Calculated properties

* Sr4Ga3Ge (space group Pmm2), (001) surface: r²SCAN+rVV10 specific surface energy 0.48 J/m^2
* PbSn15S32 (space group R-3m), (0001)-oriented surface: r2SCAN meta-GGA (remark: may be polar) specific surface energy 0.39 J/m^2
* HfZr3N (space group Pmn2_1), (0 1 0)-oriented surface: r2SCAN meta-GGA specific surface energy 1.78 J/m^2
* Fe4Ir3 (space group C2/m), (0 1 0)-oriented surface: r2SCAN meta-GGA specific surface energy 2.47 J/m^2